Computed values

Ni3 Ru1 Y4 (P4/mmm, #123), (110) surface, film thickness 7.1 Å
functional: hybrid DFT (HSE06)
E_vac − E_F: 3.40 eV

Co5 Ni2 (C2/m, #12), (001) surface, film thickness 5.4 Å
functional: hybrid DFT (HSE06)
magnetic moment per atom: 1.67 Bohr magnetons per atom

S1 Se2 (C2, #5), Te(S) defect, site fraction 1/18
functional: HSE06+D3(BJ)
calculated maximum gap around the Fermi energy: 1.964 eV
calculated energy gap between occupied and unoccupied states: 1.964 eV

Br6 Li2 Re1 (P-31m, #162)
functional: rVV10
remark: not the ground state
formation enthalpy: -1.13 eV/atom